Simulation summary

Task: estimate the DD-r2SCAN result for a substitutional tellurium atom complexed with a substitutional antimony atom in diamond cubic elemental silicon (μ_tot(q = +3) = 0 μB, μ_tot(q = +2) = 1 μB) (remark: the pair isn't bound at some charges).
Answer: transition level above valence band (+3/+2) 0.00 eV and transition level below conduction band (+3/+2) 1.15 eV

Q: What does B3LYP-D4/C-PCM with 12 explicit outer waters give for [VO(SO4)(H2O)4](aq) (octahedral, doublet, ligand bound by 1 sulfuryl O; ligand, in any protonation state: sulfate)?
A: The mean bond length from V to the ligand's sulfuryl O is 2.003 Å, the mean bond length from V to oxo is 1.587 Å, the mean bond length from V to water is 2.104 Å, the number of hydrogen bonds donated to the outer waters is 6 and the number of hydrogen bonds accepted from the outer waters is 6.